SiGe (F-43m) with In replacing 3.7% of the Ge atoms (8.7×10²⁰ cm⁻³), ordered alloy, periodic array of neutral dopants, at the undoped r2SCAN lattice, no spin-orbit coupling by LAK on r2SCAN geometries (remark: not checked against measurements) → energy shift upon doping of the lowest component of the split valence band maximum -0.579 eV, Bloch spectral weight of the lowest level of the split VBM 17 %, Ev(doped) − Ev(undoped) for the second-lowest sublevel of the split edge 0.239 eV, weight of the second-lowest split VBM level in the spectral function 81 %
3C-SiC (F-43m) with Sb on 0.926% of the C sites (4.5×10²⁰ cm⁻³), periodic array of neutral dopants, at the undoped r2SCAN lattice, no spin-orbit coupling by LAK on r2SCAN geometries (remark: not checked against measurements) → energy shift upon doping of the lowest component of the split valence band maximum -0.147 eV, Bloch spectral weight of the lowest level of the split VBM 46 %, Ev(doped) − Ev(undoped) for the second-lowest sublevel of the split edge 0.175 eV, weight of the second-lowest split VBM level in the spectral function 50 %
4H polytype of SiC (P6₃mc) with tin substituted for 6.25% of its silicon atoms (3.0×10²¹ dopants per cm³), periodic array of neutral dopants, site beside 4 C (hexagonal), at the undoped r2SCAN lattice, site symmetry 3m, no spin-orbit coupling by HSE06 on r2SCAN geometries (remark: not checked against measurements; another form is close in energy, and other methods may prefer it) → energy shift upon doping of the lowest component of the split valence band maximum -0.455 eV, Bloch spectral weight of the lowest level of the split VBM 19 %, Ev(doped) − Ev(undoped) for the second-lowest sublevel of the split edge 0.142 eV, weight of the second-lowest split VBM level in the spectral function 75 %
Ga-substituted 3C-SiC (F-43m) at a doping level of 1.8×10²¹ atoms/cm³ (3.7% of C lattice positions), periodic array of neutral dopants, at the undoped r2SCAN lattice, no spin-orbit coupling by r2SCAN (remark: not checked against measurements; the valence band edge is ill-defined) → change in energy with doping of the lowest level split from the top of the valence band, for majority spin -0.252 eV, spectral weight w of the lowest-lying sublevel of the majority-spin valence-band edge 74 %, shift of the second-lowest majority-spin VBM-derived level upon doping 1.435 eV, majority-spin spectral weight of the second-lowest VBM sublevel 21 %
In-doped Si (Fd-3m, 9.2×10²⁰ cm⁻³, 1.85 at.% substitutional In), periodic array of neutral dopants, at the undoped r2SCAN lattice, no spin-orbit coupling by HSE06 on r2SCAN geometries (remark: not checked against measurements; its carriers are neither clearly free nor bound; the valence band edge is ill-defined) → energy shift upon doping of the lowest component of the split valence band maximum -0.460 eV, Bloch spectral weight of the lowest level of the split VBM 29 %, Ev(doped) − Ev(undoped) for the second-lowest sublevel of the split edge 0.360 eV, weight of the second-lowest split VBM level in the spectral function 69 %
S-substituted β-Ga2O3 (C2/m, S on O sites, S/(S+O) = 2.78 at.%, 1.6×10²¹ cm⁻³), periodic array of neutral dopants, site beside 3 Ga (1 of them tetrahedral), at the undoped r2SCAN lattice, no spin-orbit coupling by LAK on r2SCAN geometries (remark: not checked against measurements; the valence band edge is ill-defined) → energy shift upon doping of the lowest component of the split valence band maximum -0.160 eV, Bloch spectral weight of the lowest level of the split VBM 52 %, Ev(doped) − Ev(undoped) for the second-lowest sublevel of the split edge 0.122 eV, weight of the second-lowest split VBM level in the spectral function 9 %, shift on doping of the third-lowest level into which the valence band edge splits 0.427 eV, spectral weight of the third-lowest level into which the valence band edge splits 29 %
Si3Ge in the P-4m2 structure with 1.56% substitution of Ge by In (1.9×10²⁰ cm⁻³), ordered alloy, periodic array of neutral dopants, at the undoped r2SCAN lattice, no spin-orbit coupling by LAK on r2SCAN geometries (remark: not checked against measurements) → energy shift upon doping of the lowest component of the split valence band maximum -0.184 eV, Bloch spectral weight of the lowest level of the split VBM 20 %, Ev(doped) − Ev(undoped) for the second-lowest sublevel of the split edge 0.087 eV, weight of the second-lowest split VBM level in the spectral function 78 %
3C-SiC (F-43m) with In on 6.25% of the C sites (3.0×10²¹ cm⁻³), periodic array of neutral dopants, at the undoped r2SCAN lattice, no spin-orbit coupling by LAK on r2SCAN geometries (remark: not checked against measurements; the valence band edge is ill-defined) → energy shift upon doping of the lowest component of the split valence band maximum -0.555 eV, Bloch spectral weight of the lowest level of the split VBM 68 %, Ev(doped) − Ev(undoped) for the second-lowest sublevel of the split edge 2.016 eV, weight of the second-lowest split VBM level in the spectral function 23 %